[r2SCAN meta-GGA] Pb₂CoTaO₆ (Fm3̄m): crystallographic density Dx = 10.40 g/cm3, formation energy with respect to competing phases = 94 meV per atom, cohesive energy of the solid = 5.42 eV atom⁻¹
[r2SCAN meta-GGA] AgCo₂O₄ (Fd3̄m): crystallographic density Dx = 6.70 g/cm3, formation energy with respect to competing phases = 91 meV per atom, cohesive energy of the solid = 4.34 eV atom⁻¹, density of states at the Fermi energy = 0.52 per eV per atom
[r2SCAN meta-GGA] CaNi35Zn44 (P-1): crystallographic density Dx = 8.55 g/cm3, formation energy with respect to competing phases = 37 meV per atom, cohesive energy of the solid = 3.09 eV atom⁻¹, density of states at the Fermi energy = 0.31 per eV per atom
[r2SCAN meta-GGA] Sc₉Mg₃O₂ (P3̄m1): crystallographic density Dx = 3.04 g/cm3, formation energy with respect to competing phases = 36 meV per atom, cohesive energy of the solid = 4.28 eV atom⁻¹, density of states at the Fermi energy = 0.83 per eV per atom
[rev-vdW-DF2] TaSe3 (P21/m): crystallographic density Dx = 8.11 g/cm3, formation energy with respect to competing phases = 36 meV per atom, density of states at the Fermi energy = 0.26 per eV per atom
[r2SCAN meta-GGA] Sc₂AgGa (Fm3̄m): crystallographic density Dx = 5.72 g/cm3, formation energy with respect to competing phases = 17 meV per atom, cohesive energy of the solid = 3.94 eV atom⁻¹, density of states at the Fermi energy = 0.55 per eV per atom
[r2SCAN meta-GGA] ScF₃ (Pnma): crystallographic density Dx = 3.98 g/cm3, formation energy with respect to competing phases = 33 meV per atom, cohesive energy of the solid = 5.89 eV atom⁻¹ [expt.: density 4 g/cm³ (ScF3(II), orthorhombic, X-ray density, metastable phase made at 100 kbar); ScF3 (Pm-3m): cohesive energy 5.86 eV per atom (heats of formation)]
[r2SCAN+rVV10] NaNi₇Bi (P4/nmm): crystallographic density Dx = 7.96 g/cm3, formation energy with respect to competing phases = 90 meV per atom, cohesive energy of the solid = 4.22 eV atom⁻¹, density of states at the Fermi energy = 0.93 per eV per atom